Simulation summary

WC-type HfS by r2SCAN → average volume per atom 17.1 Å^3/atom
zirconium vanadium tungsten silicide (ZrVWSi6) in Fmm2, orthorhombic by PBEsol → average volume per atom 14.0 Å^3/atom
francium osmium fluoride (FrOsF6) in R-3m, rhombohedral, +2% biaxial strain in the (10-10) plane by PBEsol → average volume per atom 20.3 Å^3/atom
cesium silver telluride (Cs3AgTe) in P6_3/m, hexagonal, -1.5% uniaxial strain along [0001] by r2SCAN-L → average volume per atom 48.6 Å^3/atom
NiCu2 in P-3m1, +2.25% uniaxial strain along [11-20] by OFR2 → average volume per atom 11.0 Å^3/atom
K2CN2 in C2/m, monoclinic by PET-MAD-S 1.6 (machine-learned potential) → average volume per atom 17.9 Å^3/atom
yttrium scandium gallium nitride (YScGa2N4) in P4/mmm, tetragonal by PET-OMat-S (machine-learned potential) → average volume per atom 11.9 Å^3/atom
gold mercury gallium telluride (AuHg2GaTe4) in I-42m, tetragonal by WC → average volume per atom 32.6 Å^3/atom
Fr2MnI2Cl4 in I4/mmm, tetragonal, -0.5% biaxial strain in the (001) plane by r2SCAN → average volume per atom 34.8 Å^3/atom
In4SSe in C2/m, monoclinic by HSE06 → average volume per atom 26.9 Å^3/atom
calcium hafnium selenide (Ca2HfSe4) in I4/mmm, tetragonal by HSE06 → average volume per atom 27.8 Å^3/atom
Sb2S2Se in R-3m, -0.75% biaxial strain in the (0001) plane by PET-MAD-S 1.6+D3(BJ) (machine-learned potential) → average volume per atom 24.9 Å^3/atom
rhodium zinc silicide (Rh2ZnSi2) in P4/mbm, tetragonal by LDA → average volume per atom 13.3 Å^3/atom
Y-Ir-Au compound Y3Ir2Au in P4/mmm, tetragonal by r2SCAN+D3(BJ)-ATM → average volume per atom 20.8 Å^3/atom
cesium indium tungsten oxide (CsInW2O8) in P-3m1, trigonal by PBEsol → average volume per atom 20.3 Å^3/atom
hafnium titanium carbide (Hf3TiC4) in I4/mmm, tetragonal by PET-OMat-S (machine-learned potential) → average volume per atom 12.0 Å^3/atom